Calculated properties

## interstitial H near the interface of SiO2 on the polar faces of 4H-SiC, 1.1 Å into the amorphous SiO2 from interface 2, the C face, (000-1), of 4H-SiC against SiO2, bonded to 1 O at charge +1, bonded to 1 O at charge -1
HISS results
remark: one site in one model; shallow levels aren't counted; probably a metastable form; the H stays a proton, with its electrons on the stack's own atoms; its depth differs with its charge
favoured charge state with the Fermi energy at the 4H-SiC VBM: 1 e
stable charge state for E$_F$ at the 4H-SiC conduction band minimum: -1 e

## clean Ru(0001) surface, RuO4 adsorbed on a full inhibitor layer of benzotriazole (bound by benzotriazole → C6H5N3*; 1.9 per nm²), less one molecule per cell,, 1.57 nm² cell
r2SCAN+rVV10 results
minimum interatomic distance between O of the adsorbed molecule and Ru of the substrate surface: 1.95 Å
vertical position of the precursor's Ru atom relative to the topmost non-hydrogen atom of the unperturbed layer, positive above: 0.5 Å
adsorbate net charge from Bader analysis: -1.40 e

## monoclinic indium gallium zinc oxide (InGaZnO$_4$) (P2/m), O$_{\mathrm{i}}$–W$_{\mathrm{In}}$ complex, Ga and Zn ordered in rows, charge +3, on the In site with 6 O at 2.17 to 2.23 Å and the O site with 1 Ga at 1.94 Å and 3 In at 2.21 to 2.23 Å, atom: In with 7 O at 2.13 to 2.63 Å, 3.4 Å from the defect
r2SCAN ΔSCF results
remark: such values missed their lab check, which had only other elements
In 3d core-level shift relative to the same site in the perfect crystal: 1.12 eV
In 3d core-level shift with respect to the site-averaged pristine bulk value: 1.09 eV
In 3d BE shift due to initial-state effects, relative to the same lattice site in the pristine bulk: 1.17 eV
final-state contribution to the In 3d core-level shift relative to the same site in the perfect crystal: -0.05 eV

## amorphous Al2O3 with 7.2 F per nm², etch step *AlF2 + *O + HF(g) + H2O(g) → *AlF2-F + *O-H + H2O(g) (HF splitting its H-F bond over AlF2 and O, with H2O as the proton's relay), at a site with one Al that starts bonded to F at 1.65, F at 1.72, O at 1.79 and O at 1.82 Å, 1.11 nm² cell
r2SCAN+rVV10 results
remark: one patch of a glass that a learned potential made; one site of one small amorphous model; other bonds change too; the saddle covers only a later part of the step; the surface is metastable, as it has a lower form
ZPE correction to the activation energy from the adsorbed state: 0.04 eV
zero-point vibrational energy (ZPVE) contribution to the transition state energy relative to isolated reactants: 0.23 eV